crystal, symmetry, case, functional, remark, result
Zn6S2Se3Te, "Pm, monoclinic", -, MACE-MPA-0 (machine-learned potential), -, compression modulus 55 GPa
kesterite ZnAg2SiSe4, -, "(100) face, 12.0 Å thick film", optB88-vdW, -, E_vac − E_VBM 5.79 eV
VBiS2Se2, "Pm, monoclinic", "2D form, 1L", PBE+D3(BJ), -, average distance from each atom to its closest neighbor 2.458 Å; thickness t measured between outermost atomic centres 3.108 Å; a-axis lattice constant 3.587 Å; lattice parameter b 6.776 Å
CoMgCr4O8, F-43m, "N substituting for O (next to 1 Co and 3 Cr), 6.25% N", HSE, not the ground state, calculated widest gap in the density of states around EF 1.963 eV; calculated E_LUMO − E_HOMO 1.466 eV; net μ_spin per cell 29 Bohr magnetons; largest local spin magnetic moment μ_spin 2.909 Bohr magnetons
Al2GaP2N, "Imm2, orthorhombic", -, GGA-PBEsol, -, a-axis lattice constant 3.612 Å; lattice parameter b 3.662 Å; c lattice constant 15.16 Å; D_calc 3.307 g/cm^3; average distance from each atom to its closest neighbor 2.164 Å; shortest interatomic distance d_min 1.991 Å
GST124, -, "Sb_Te^{0} center (next to 3 Ge and 3 Sb) in a sheet, 28-atom simulation cell, with respect to the elemental phases", SevenNet-0 (machine-learned potential), -, formation energy 0.41 eV
MoW, "Cmmm, orthorhombic", "(010) face, 4.5 Å thick film", GGA-PBEsol, doubtful: it includes the strain energy of another functional's geometry, E_surf 3.19 J/m²
CdMgTe2, "P3m1, trigonal", "(11-20) face, 4.6 Å thick film", DFT-LDA, -, CBM depth below vacuum 3.30 eV